Computed values

According to r2SCAN+rVV10, the reaction AcOH → C2H3O2* + H* (by C-H scission; AcOH = acetic acid) on bare Ru(0001) surface (surface cell area 1.01 nm²) has an atoms-in-molecules (AIM) charge of the reacting Ru atom at the transition state of 0.04 e, an atoms-in-molecules (AIM) charge of the reacting C atom at the transition state of -0.08 e and an atoms-in-molecules (AIM) charge of the reacting H atom at the transition state of -0.02 e.